Formula; System; Method; Remark; Result
Si(100)-(2×1), with one H on each dimer atom; one impact of a neutral 25 eV Kr atom, incident along the normal, aimed at a point 0.1 Å from the highest Si atom, on a line that passes 0.58 Å from H 1.4 Å above the top and 0.10 Å from Si at the top, slab at 0 K; r2SCAN+rVV10 on r2SCAN geometries; "not checked against measurements; not converged with the k-mesh; one trajectory, not a mean"; reaction energy for initial slab + free projectile → relaxed slab + outgoing species at rest 7.89 eV
clean m-HfO2(-111); one impact of a neutral 5 eV Cl atom, perpendicular impact, aimed 0.80 Å laterally from an O atom lying 1.2 Å beneath the top and 1.59 Å from a Hf atom 1.2 Å beneath the top, 0 K slab; PBEsol on r2SCAN geometries; "not checked against measurements; one trajectory, not a mean"; lasting energy change of the relaxed slab holding the Cl and whatever left it, at rest, relative to the untouched slab and the free projectile -1.58 eV